Computed values

## freestanding (-201)-oriented film of θ-phase Al2O3 (C2/m, 6 cation layers thick), indexed on a 11.8 × 2.9 × 5.6 Å cell, 2×1 cell, with 4 H2O taken up on each face per 41 Å² cell
r²SCAN+rVV10 results
remark: not checked against measurements
bulk-referenced out-of-plane strain between cation planes 1 and 2 (labeled from the surface, two-face average): 0.1 %
bulk-referenced out-of-plane strain between cation planes 2 and 3 (labeled from the surface, two-face average): 0.4 %
bulk-referenced out-of-plane strain between cation planes 3 and 4 (labeled from the surface, two-face average): 0.1 %

## free-standing Hf0.5Zr0.5O2 slab (parent phase: polar orthorhombic Pca21, orientation: (010), cation layers: 6), polar axis c, Hf and Zr in alternate planes, with 1 HF taken up on each face per 27 Å² cell
r²SCAN+rVV10 results
remark: not checked against measurements
bulk-referenced out-of-plane strain between cation planes 1 and 2 (labeled from the surface, two-face average): -1.5 %
bulk-referenced out-of-plane strain between cation planes 3 and 4 (labeled from the surface, two-face average): -0.6 %